Computed values

Formula & Symmetry & Case & Method & Remark & Result \\
\hline
a (110) superlattice of perovskite SrTiO3 and LaAlO3 & - & 3 and 1 cation planes in turn, stress-free, space group Pmma & GGA-PBEsol & not checked against measurements; its symmetry isn't settled & min. optical phonon freq. at Γ (40 atoms/cell, no NAC) 27 cm-1; highest zone-centre optical phonon frequency in the 40-atom cell without LO-TO splitting 818 cm-1 \\
MoOCl₂/Mo₃Si(110) (Si-terminated) & - & - & rev-vdW-DF2 & some starts fell apart, so it may be short-lived & internal Mo-O bond length of the adsorbate 2.09 Å \\
amorphous WO3 with 4.1 OH per nm² (a model of tungsten's native oxide) & - & reaction [C4H12NSi]H* + HfCl4 → [C4H12NSi]HfCl3* + HCl at a full inhibitor layer of bis(dimethylamino)dimethylsilane (bound by SiMe2(NMe2)2 + 2 H* → SiC4H13N* + C2H7N; 2.0 per nm²), 1.46 nm² cell, gas at 10 Pa & transition-state theory on rev-vdW-DF2//r2SCAN+rVV10 & not checked against measurements; a product has no bond to the surface, and might desorb; from a constrained structure, not a true saddle; one patch of a glass that a learned potential made; other bonds change too; the products lie above the transition state; the reference layer relaxed to a lower form; with estimated vibrations & log10 of the net turnover frequency in s⁻¹ at 150 °C, neglecting competing reactions -2.1; log10 of the net turnover frequency in s⁻¹ at 250 °C, neglecting competing reactions -1.3; log10 of the net turnover frequency in s⁻¹ at 350 °C, neglecting competing reactions -0.8 \\
solid Ga2(C2H4S2)2(Me)2 (C2H4S2 has SMILES [S-]CC[S-]) & - & molecular crystal, space group P-1, 1 formula unit per primitive cell & r2SCAN+rVV10//rev-vdW-DF2 & the same calculation in rev-vdW-DF2 missed its lab check on differences between like compounds; melting and decomposition are ignored; a free molecule has an imaginary mode & log10 of the vapor pressure in Pa at 25 °C -6.3; log10 of the vapor pressure in Pa at 125 °C -0.5; log10 of the vapor pressure in Pa at 175 °C 1.4; log10 of the vapor pressure in Pa at 225 °C 2.9; T_sub(P_vap = 1 Torr) 471 K \\
thermal Ru ALD on a Ru(0001) substrate (precursor: Ru(ethylbenzene)(1,3-butadiene), first co-reactant: O₃, second co-reactant: H₂) & - & doses: 10 Pa for 2 s then 100 Pa for 10 s then 100 Pa for 10 s, with 5 s purges, PhEt: ethylbenzene & a mean-field microkinetic model on r2SCAN+rVV10//rev-vdW-DF2 (worse than guessing on published processes) & this model missed its lab check; the precursor already loosens a ligand as it lands; the model has no sink for the precursor's carbon, so any that stays limits growth; no growth of Ru, with solid RuO2 favoured; that may be false, as this functional puts deposition too far uphill & net Ru atom uptake per ALD cycle at 100 °C 0.00 atoms/nm² \\
breithauptite (NiSb) & P6₃/mmc, hexagonal & r2SCAN structure & LAK & - & average Fermi velocity 8.81 ×10⁵ m/s \\
α-cristobalite SiO₂(101) surface with 4.9 single silanol groups per nm² & - & O atom (in C4H12NO3Si; bonded to 2 O) of the adsorbed product of the step O-SiMe2(NMe2)* + O3 → O-SiMe2(NMeCH2-OOOH)* (earlier: SiMe2(NMe2)2 binds at O-H and loses NMe2 as HNMe2), coverage 0.61 per nm² & r2SCAN+rVV10 & the product may have lower forms & minimum bond distance r_min(O–O) 1.41 Å; largest bond length d(O–O) 1.47 Å; z coordinate relative to the highest non-hydrogen atom of the slab without adsorbate 2.2 Å \\
Ge(111) surface with each topmost Ge atom bonded to one H atom & - & etch step (*Ge)SiHF2 + HF(g) → *GeH + SiHF3(g) (HF breaking the last Si-Ge back bond), 1.25 nm² cell & HSE06-D3(BJ)//r2SCAN+rVV10 & its k-points omit Γ, so the gap may be too wide & lowest unoccupied energy level of the slab relative to vacuum after the reaction step and removal of any gaseous product -3.05 eV \\
polar orthorhombic (Pca21) ZrO₂ with Gd on 3.12% of the cation sites and F on 1.56% of the anion sites & - & stress-free, one quasi-random Zr31GdO63F cell & GGA-PBEsol & not checked against measurements & bulk modulus (Voigt–Reuss–Hill average) 205 GPa; Hill shear modulus, G_H 101 GPa \\
4H-SiC & - & C on the Si site next to an interstitial H atom (C_Si–Hᵢ), on the quasi-cubic site of Si, net spin 1 μB at charge 0 and 0 μB at charge -1 & DD-r2SCAN & such barriers missed their lab check, and real ones can be far lower & classical electron capture barrier at charge 0 from the configuration coordinate diagram 0.09 eV; Marcus barrier for electron capture in charge state 0 0.00 eV; hole capture barrier from Marcus theory (initial charge state -1) 1.67 eV \\
clean amorphous InGaZnO₄ surface & - & surface Ga atom (bonded to 4 O, and to S of the adsorbate; 1.7 Å below the adsorbate-free surface's top heavy atom) beside intact adsorbed EtSH, coverage 0.86 per nm² & r2SCAN ΔSCF on r2SCAN+rVV10 geometries & its lab check passed, but had no case like this; one small patch, and a learned potential made the glass; at best metastable, as a reacted form is lower & Ga 2p3/2 binding energy shift relative to the substrate peak -0.22 eV; Ga 2p3/2 CLS in the initial-state approximation, relative to the substrate peak -0.35 eV; Ga 2p3/2 final-state shift vs. the substrate line 0.13 eV \\
the gas-phase reaction SeMeI → SeMe + I & - & - & PBE0-D3(BJ) & spin-orbit coupling is treated only roughly & BDE_298 177.0 kJ/mol; reaction entropy at 298 K and 1 bar 113 J/(mol K) \\